Crystal & Space group & Case & Functional & Remark & Result \\
\hline
ordered Pt$_5$In$_{2.5}$Ga$_{0.5}$ & P2/m, No. 10 & - & HSE06 hybrid DFT & - & computed band-gap energy 0.00 eV \\
Y4SiSe3 & I4/mmm & - & DFT (PBEsol) & - & computed band-gap energy 0.00 eV \\
W3MoS5Te3 & P3m1 & Bi substituting for Te (site 1 of 3), 1 in 9 & r²SCAN+rVV10+SOC & - & substitution energy 1.01 eV \\
Mg2Pt5As2 & P4/mmm & - & PET-OMat-S (machine-learned potential) & - & ΔH$_f$ -0.47 eV atom⁻¹ \\
Cd2HgZn3Te6 & P31m & - & DFT (PBEsol) & - & bulk modulus B 45 GPa \\
Mn$_2$FeSn$_3$ & Cmmm, No. 65 & Zn at the Sn position (site 1 of 2), 1 in 18 & MACE-MPA-0 (machine-learned potential) & - & substitution energy 0.84 eV \\
Cs2Na3LiAs2 & Pm & neutral Li vacancy, 32-atom cell, from the pure elements & DFT (PBEsol) & - & E$_f$ 1.10 eV \\
ScZr2Zn6 & P6/mmm & - & vdW-DF2 & doubtful: it includes the strain energy of another functional's geometry & ΔH$_f$ -0.22 eV atom⁻¹ \\
Sn$_5$Te$_6$ & C2/m, No. 12 & - & DFT (PBEsol) & - & computed band-gap energy 0.00 eV \\
GdPtSi & - & slab cut parallel to the (110) plane, about 7 Å thick & HSE06 hybrid DFT & - & magnetic moment per atom 2.44 μB/atom \\
(10$\bar{1}$0) Pb$_2$Sn$_4$S$_3$Se$_3$ surface & P$\bar{3}$m1, No. 164 & 3.6 Å film & r²SCAN+rVV10 & - & ionization potential 4.86 eV \\
diplatinum silicide & P31m, No. 157 & Al at the Pt position (11-fold site), 1 in 18 & HSE06 hybrid DFT & - & electronic density of states near the Fermi level (within about 0.4 eV) 0.147 states/eV per atom \\
RuIr$_3$ & P6$_3$/mmc, No. 194 & Mn at the Ru position, 1 in 6 & SevenNet-l3i5 (machine-learned potential) & - & substitution energy -0.49 eV \\
(11$\bar{2}$0) Ba$_2$Zn$_2$O$_2$SeTe surface & P3m1, No. 156 & 4.2 Å film & HSE06 hybrid DFT & - & specific surface energy 0.34 J/m2 \\
NbSe$_5$ & - & Te at the Se position (next to 1 Nb and 2 Se) in a sheet, 1 in 30 & HSE06 hybrid DFT & doubtful & E$_{vac}$ − E$_F$ 4.35 eV \\
D019 MoCo3 & P63/mmc & Rh substituting for Co, 1 in 18 & DFT (PBEsol) & - & electronic density of states near the Fermi level (within about 0.4 eV) 0.905 states/eV per atom; spin polarization near E$_F$ -1.35 %; total magnetic moment per cell 4.636 μB; largest single-site spin moment (m$_{max}$) 0.395 μB \\